Calculated properties

## CdCu$_{2}$S$_{3}$SeSi (space group No. 8)
DFT-PBEsol results
V/N: 19.5 Å^3/atom

## GePd$_{5}$ (space group No. 67)
DFT-r2SCAN results
enthalpy of formation: -0.25 eV atom⁻¹

## Co$_{5}$Ta (space group No. 189)
EAM (force field) results
polycrystalline shear modulus in the Voigt-Reuss-Hill approximation: 70.80 GPa
E$_{Hill}$: 190.6 GPa
stiffness matrix element C11: 291.2 GPa
stiffness matrix element C12: 171.5 GPa
stiffness matrix element C13: 151.7 GPa
stiffness matrix element C33: 326.5 GPa

## BCo$_{6}$Zr$_{2}$ (space group No. 225)
N12 results
N(E) within ~0.2 eV of E$_{F}$: 0.681 states/eV per atom
spin polarization near the Fermi level: -25.80 %
max. atomic spin moment m$_{s}$: 0.500 μ_B

## Cl$_{6}$KNiRh (space group No. 163)
PBEsol+SOC results
max. atomic spin moment m$_{s}$: 1.411 μ_B
largest orbital moment magnitude on any atom: 0.126 μ_B
energy difference ΔE with respect to the P312 ordered configuration: -0.103 meV atom⁻¹

## BaCuFeLuO$_{5}$ (space group No. 99), +1.5% uniaxial deformation along [110], cell otherwise fixed
DFT-HSE06 results
remark: not the ground state
max. atomic spin moment m$_{s}$: 4.141 μ_B

## C$_{4}$Ti$_{2}$VZr (space group No. 12)
DFT (LDA) results
V/N: 10.2 Å^3/atom

## Ta$_{11}$W (space group No. 65), +3% (001) biaxial strain
DFT-r2SCAN results
V/N: 18.3 Å^3/atom

## Mg2Al2O5 (space group P63/mmc)
MACE-MPA-0 (machine-learned potential) results
remark: without LO-TO splitting
highest Γ-point phonon frequency: 683 cm⁻¹

## La$_{3}$LuO$_{9}$Sc$_{2}$ (space group No. 156), (0001)-plane biaxial strain: -3%, cell clamped out of plane
B3PW91 results
calculated smallest valence-to-conduction band gap at the same k-point: 4.813 eV

## Al$_{2}$CoPt (space group No. 4), -0.75% [100] uniaxial strain
DFT-HSE06 results
N(E) within ~0.2 eV of E$_{F}$: 0.175 states/eV per atom
spin polarization near the Fermi level: -42.14 %
max. atomic spin moment m$_{s}$: 1.524 μ_B

## CsF$_{6}$LiZr (space group No. 149), -1.5% (0001) biaxial strain
DFT-HSE06 results
calculated smallest valence-to-conduction band gap at the same k-point: 9.190 eV
harmonic mean of the directional hole effective masses: 2.089 mₑ
energy relative to the unstrained structure: 1.899 meV atom⁻¹
mean in-plane stress (negative in compression): -0.805 GPa

## Ag$_{2}$BeGeS$_{4}$ (space group No. 121)
DFT-r2SCAN results
ρ: 4.479 g/cm^3
mean nearest-neighbour (NN) spacing: 2.257 Å
cell parameter a: 5.066 Å
unit cell dimension c: 12.29 Å
mean distance between the germanium site and the 4 closest atoms: 2.244 Å

## Hf4S5Te3 (space group P3m1)
DFT (LDA) results
calculated energy band gap: 0.00 eV

## GaMgN$_{3}$Si (space group No. 9)
HSE06+BSE results
spectral reflectance at 589 nm: 14.22 %
RI at 589 nm: 2.211

## BrF$_{3}$Ta (space group No. 12)
rVV10 results
remark: doubtful
electron effective mass: 4.70 mₑ